Calculated properties

GGA-PBE gives NaNCO (R3m, No. 160) an effective mass of electrons of 0.66 m0. MS2 gives InBr (Cmcm, No. 63) an effective mass of electrons of 0.21 m0. GGA-PBEsol gives CsNa3I4 (Pm-3m) an effective mass of electrons of 0.30 m0. revPBE predicts that MgZnSSe (P3m1, No. 156) (at 3 GPa) has an effective mass of electrons of 0.19 m0. GGA-PBE gives wurtzite AlN (P63mc) (+2% biaxial strain in the (0001) plane) an effective mass of electrons of 0.28 m0. revPBE gives GaAl2P2As (I-4m2, No. 119) (remark: doubtful) an effective mass of electrons of 0.35 m0. GGA-PBEsol gives KLiTe (P4/nmm, No. 129) an effective mass of electrons of 0.24 m0. revPBE+D3(BJ) gives α-alane (AlH3) an effective mass of electrons of 0.34 m0.